formula	symmetry	case	theory	result	measured
3R-MoTe<sub>2</sub>	-	temperature: 900, bands: hse06, carriers: holes, doping: 19	strained cells' stresses (r2SCAN+rVV10)	AMSET input longitudinal modulus 75 GPa	-
Al<sub>2</sub>NbTi<sub>3</sub>C<sub>2</sub>	P3m1	-	r²SCAN	G 125 GPa; modulus of elasticity 297 GPa	-
Zn<sub>3</sub>Rb<sub>2</sub>O<sub>4</sub>	C2/c	-	TASK	calculated energy difference ΔE<sub>g</sub> between the smallest direct and fundamental band gaps in TASK 0.00 eV	-
MnGa2	P-1	-	r2SCAN+rVV10	volumetric mass density 7.20 g/cm^3; energy relative to the most stable decomposition products 76 meV/atom; cohesive energy of the solid 3.29 eV per atom; DOS(E<sub>F</sub>) 0.46 per eV per atom	-
MgZnPtO4	P4122	-	r²SCAN	volumetric mass density 7.54 g/cm^3; energy relative to the most stable decomposition products -34 meV/atom; cohesive energy of the solid 4.54 eV per atom	-
Zn3Ta2O8	C2/c	-	r²SCAN	formation energy -2.4 eV per atom	-
Cu<sub>2</sub>La<sub>4</sub>O(114) slab	I4/mmm	-	r2SCAN+rVV10	WF 2.5 eV	-
Ni5ZnAl2	Cmmm	-	r²SCAN	formation energy -0.5 eV per atom	-
V<sub>2</sub>Ti<sub>2</sub>C<sub>3</sub>	R-3m	-	r²SCAN	plasma frequency anisotropy ω<sub>p</sub>,mid/ω<sub>p</sub>,max along the principal axes 1; integrated solar absorptance A<sub>sol</sub> of an optically flat surface 45 %; daylight transmittance at a film thickness of 10 nm 22 %; localized surface plasmon resonance quality factor −ε<sub>1</sub>/ε<sub>2</sub> at 633 nm 0.00; reflectance at 633 nm 54 %; polarization contrast in reflectance at 633 nm 3 points	-
NiZn<sub>2</sub>SeO<sub>6</sub>(100) slab	C2/c	-	r2SCAN+U	ionisation energy 6.6 eV	-
Au<sub>2</sub>TeSe<sub>2</sub>	C2/m	-	r2SCAN+rVV10	volumetric mass density 9.89 g/cm^3; energy relative to the most stable decomposition products 191 meV/atom; cohesive energy of the solid 3.01 eV per atom; DOS(E<sub>F</sub>) 0.50 per eV per atom	-
cesium chromium vanadium oxide CsCrV2O7	P2/c	-	r2SCAN+U	volumetric mass density 4.52 g/cm^3; energy relative to the most stable decomposition products 14 meV/atom	-
Lu2MnTiO6	P21/c	-	Boltzmann equation in r2SCAN+U	coherence fraction κ<sub>C</sub>/κ<sub>L</sub> at 300 K (r2SCAN+U, BTE) 23.77 %; mean relative phonon linewidth at 300 K (r2SCAN+U) 4.7 %	-
Zn3AlO4	I-42m	-	r²SCAN	V/N 12 Å^3/atom	-
Ga<sub>2</sub>AgLi<sub>2</sub>(11-20) slab	R-3m	-	r²SCAN	WF 4.0 eV	-
chalcopyrite InAgTe<sub>2</sub>	-	-	r2SCAN+rVV10	lattice contribution to the thermal conductivity along a at 300 K (Boltzmann transport, r2SCAN functional) 1.57 W/mK; b-axis lattice thermal conductivity at 300 K from the Boltzmann transport equation with r2SCAN 1.57 W/mK; lattice thermal conductivity κ<sub>L</sub> in the c direction at 300 K from the phonon BTE with the r2SCAN functional 1.69 W/mK; Λ at κ<sub>cum</sub>/κ<sub>L</sub> = 0.5 (r2SCAN phonon BTE, 300 K) 89.2 nm; lattice contribution to the thermal conductivity at 300 K (directional average, single isotope per element, r2SCAN + BTE) 1.61 W/mK; τ<sub>4ph</sub>⁻¹/τ<sub>tot</sub>⁻¹ for heat-carrying modes (r2SCAN-BTE, T = 300 K) 34.6 %	thermal conductivity 0.015 W/(cm K) (chalcopyrite), thermal conductivity 1.55 W/(m K) (chalcopyrite)